{"compound": "sinoite (disilicon dinitride oxide)", "system": "defect pair of the H interstitial and P incorporated on the Si sublattice (H_i–P_Si), charge +1, spin 1/2, about C1 symmetry, nucleus: H with 2 O at 2.40 to 2.44 Å and 2 N at 2.52 to 2.54 Å, part of the defect and with the most spin", "method": "HSE06 hybrid DFT", "remark": "this charge is never the stable one", "weakest principal component of the ¹H hyperfine interaction [MHz]": 1419, "¹H hyperfine parameter A2 (principal values ordered by magnitude) [MHz]": 1420, "largest-magnitude eigenvalue of A(¹H) [MHz]": 1422}
{"compound": "HfZrO4 (HZO)", "space_group": "Pc", "system": "defect pair of the H interstitial and an O vacancy (H_i–V_O), polar orthorhombic phase, Hf and Zr in alternate (001) planes, charge -2, spin 1/2, on the O site with 1 Hf and 2 Zr at a mean 2.11 Å, about C1 symmetry, nucleus: H with 2 Zr at 1.99 to 2.10 Å and 1 Hf at 2.02 Å, part of the defect, 1.99 Å from the atom with the most spin", "method": "HSE06 hybrid DFT", "weakest principal component of the ¹H hyperfine interaction [MHz]": -6.42, "¹H hyperfine parameter A2 (principal values ordered by magnitude) [MHz]": -28.9, "largest-magnitude eigenvalue of A(¹H) [MHz]": -36.0}
{"compound": "hexagonal boron nitride", "system": "defect pair of the H interstitial and the H interstitial (H_i–H_i), at the measured lattice, charge +1, spin 1/2, about Cs symmetry, nucleus: H with 1 N at 1.03 Å, part of the defect, 3.1 Å from the atom with the most spin", "method": "HSE06 hybrid DFT", "remark": "this charge is never the stable one", "weakest principal component of the ¹H hyperfine interaction [MHz]": 18.5, "¹H hyperfine parameter A2 (principal values ordered by magnitude) [MHz]": 21.3, "largest-magnitude eigenvalue of A(¹H) [MHz]": 25.6}
{"compound": "corundum (aluminum oxide)", "system": "defect pair of the H interstitial and the H interstitial (H_i–H_i), charge -1, spin 1/2, about C1 symmetry, nucleus: H with 2 Al at 1.65 Å, part of the defect, 5.11 Å from the atom with the most spin", "method": "HSE06 hybrid DFT", "remark": "this charge is never the stable one", "weakest principal component of the ¹H hyperfine interaction [MHz]": -0.36, "¹H hyperfine parameter A2 (principal values ordered by magnitude) [MHz]": -0.52, "largest-magnitude eigenvalue of A(¹H) [MHz]": 1.25}
{"compound": "GaAs (gallium arsenide)", "system": "defect pair of the H interstitial and a Ga vacancy (H_i–V_Ga), charge -1, spin 1/2, about Cs symmetry, nucleus: H with 1 As at 1.51 Å, part of the defect, 2.86 Å from the atom with the most spin", "method": "HSE06 hybrid DFT", "remark": "probably depends on the cell's size", "weakest principal component of the ¹H hyperfine interaction [MHz]": 0.74, "¹H hyperfine parameter A2 (principal values ordered by magnitude) [MHz]": 2.24, "largest-magnitude eigenvalue of A(¹H) [MHz]": -2.63}
{"compound": "4H-silicon carbide", "system": "defect pair of the H interstitial and a Si vacancy (H_i–V_Si), 4H polytype, charge -1, spin 1, on the hexagonal site of Si, about C3v symmetry, nucleus: H with 1 C at 1.10 Å, part of the defect, 2.49 Å from the atom with the most spin", "method": "HSE06 hybrid DFT", "weakest principal component of the ¹H hyperfine interaction [MHz]": -0.15, "¹H hyperfine parameter A2 (principal values ordered by magnitude) [MHz]": -0.15, "largest-magnitude eigenvalue of A(¹H) [MHz]": 1.39}
{"compound": "alpha-quartz silica", "space_group": "P3_221", "system": "defect pair of the H interstitial and As incorporated on the Si sublattice (H_i–As_Si), charge +1, spin 1/2, about C1 symmetry, nucleus: H with 1 O at 0.99 Å, part of the defect, 2.73 Å from the atom with the most spin", "method": "HSE06 hybrid DFT", "remark": "this charge is never the stable one", "weakest principal component of the ¹H hyperfine interaction [MHz]": 3.65, "¹H hyperfine parameter A2 (principal values ordered by magnitude) [MHz]": -8.16, "largest-magnitude eigenvalue of A(¹H) [MHz]": 27.1}
{"compound": "MgO", "space_group": "Fm-3m", "system": "interstitial H, charge 0, spin 1/2, about Td symmetry, nucleus: H with 4 Mg at 1.86 to 1.87 Å and 4 O at 1.92 to 1.93 Å, part of the defect and with the most spin", "method": "HSE06 hybrid DFT", "remark": "this charge is never the stable one", "weakest principal component of the ¹H hyperfine interaction [MHz]": 1211, "¹H hyperfine parameter A2 (principal values ordered by magnitude) [MHz]": 1211, "largest-magnitude eigenvalue of A(¹H) [MHz]": 1211}
{"compound": "AlN (aluminum nitride)", "system": "defect pair of the H interstitial and an Al vacancy (H_i–V_Al), charge 0, spin 1, about Cs symmetry, nucleus: H with 1 N at 1.03 Å, part of the defect, 2.65 Å from the atom with the most spin", "method": "HSE06 hybrid DFT", "weakest principal component of the ¹H hyperfine interaction [MHz]": 1.07, "¹H hyperfine parameter A2 (principal values ordered by magnitude) [MHz]": -1.93, "largest-magnitude eigenvalue of A(¹H) [MHz]": 3.02}
{"compound": "Si (silicon)", "system": "defect pair of the H interstitial and a lattice vacancy (H_i–V_Si), charge 0, spin 1/2, about Cs symmetry, nucleus: H with 1 Si at 1.49 Å, part of the defect, 2.85 Å from the atom with the most spin", "method": "HSE06 hybrid DFT", "weakest principal component of the ¹H hyperfine interaction [MHz]": -2.72, "¹H hyperfine parameter A2 (principal values ordered by magnitude) [MHz]": -3.54, "largest-magnitude eigenvalue of A(¹H) [MHz]": 8.83}
{"compound": "monoclinic zirconium dioxide", "system": "defect pair of interstitial O and the H interstitial (O_i–H_i), charge 0, spin 1/2, about C1 symmetry, nucleus: H with 1 O at 0.97 Å and 1 Zr at 2.54 Å, part of the defect, 2.31 Å from the atom with the most spin", "method": "HSE06 hybrid DFT", "remark": "this charge is never the stable one", "weakest principal component of the ¹H hyperfine interaction [MHz]": 9.32, "¹H hyperfine parameter A2 (principal values ordered by magnitude) [MHz]": -21.9, "largest-magnitude eigenvalue of A(¹H) [MHz]": -41.4}